amorphous SiO2 surface model (OH coverage = 4.1 nm⁻²), band of the O-H stretch of hydrogen-bonded OH bonded to Si (the lower in wavenumber of 2 such; 2 modes per cell) at the reacting site after the step O-H* + Si(nPr)(OMe)3 → O-Si(OMe)3* + C3H8, supercell cross-section 1.5 nm² | DFT-PBEsol (remark: one small patch, and a learned potential made the glass; the product may have lower forms) | average length of the stretching bonds: 1.005 angstrom